Computed values

r2SCAN run on La2Ni (P-62m) finished: unscreened Drude ħω_p = 3.05 eV, smallest eigenvalue of the unscreened plasma frequency tensor = 2.83 eV, lowest volume plasmon energy Ep = 8.77 eV, localized surface plasmon resonance quality factor −ε1/ε2 at 633 nm = 0.00, solar absorptivity of the opaque material = 39 %, light transmittance τv of a 10 nm layer = 21 %
r2SCAN run on In5Ag5Mg2 (No. 47) finished: unscreened Drude ħω_p = 6.38 eV, smallest eigenvalue of the unscreened plasma frequency tensor = 5.42 eV, lowest volume plasmon energy Ep = 9.62 eV, localized surface plasmon resonance quality factor −ε1/ε2 at 633 nm = 1.0, solar absorptivity of the opaque material = 20 %, light transmittance τv of a 10 nm layer = 20 %